1. Ga4GeSb2Se [I-42m], interstitial O atom (O_i): the study of a defect (r2SCAN, against HSE06's band edges) defect's formation energy in mid-gap, under the growth that favours it 1.77 eV, interstitial's formation energy in mid-gap, from its element -1.75 eV
2. Cu2SnSe2S [Cmc21]: r2SCAN+rVV10 formation energy -0.34 eV per atom
3. Ga7SbSe20 [Cm]: rev-vdW-DF2 formation energy -0.33 eV per atom
4. Zn8Ga15AlGe8N32 [I-4]: r2SCANh net magnetic moment 0.00 μB per atom
5. AcAg (110) [Pm-3m]: r2SCAN work function 2.88 eV
6. NbBO4 [I41/amd]: HSE06 theoretical band gap 4.28 eV
7. ordered Mg0.5Zn0.5S (010) [Pna21]: r2SCAN surface energy 0.56 J/m²
8. CaAl2Sb2O7 [R32]: HSEsol net magnetic moment 0.00 μB per atom